Q: What does r2SCAN+rVV10 give for polar orthorhombic HfO2 (space group Pca2_1) with 3.12% of the cations replaced by Lu and 3.12% by Nb (fully relaxed, single Hf30LuNbO64 SQS) (remark: not checked against measurements)?
A: The mean optical permittivity is 4.78.

Q: What does DFT-r2SCAN give for monoclinic (P21/c) Hf0.5Zr0.5O2 with Be on 9.38% of the cation sites and compensating vacancies on 4.69% of the O sites (stress-free, one quasi-random Zr15Hf14Be3O61 cell) (remark: not checked against measurements)?
A: The mean optical permittivity is 4.45.

Q: What does DFT-HSE06 give for tetragonal (P42/nmc) Hf0.5Zr0.5O2 with Cd on 9.38% of the cation sites and compensating vacancies on 4.69% of the O sites (stress-free, one quasi-random Zr15Hf14Cd3O61 cell) (remark: not checked against measurements; the tetragonal cell is distorted, and is tetragonal only on average; the cell is held, and may deform if free)?
A: The mean optical permittivity is 4.50.

Q: What does DFT-PBEsol give for monoclinic (P21/c) ZrO2 with N on 3.12% of the anion sites and compensating vacancies on 1.56% of the O sites (stress-free, Zr32O61N2 cell) (remark: not checked against measurements)?
A: The mean optical permittivity is 5.39.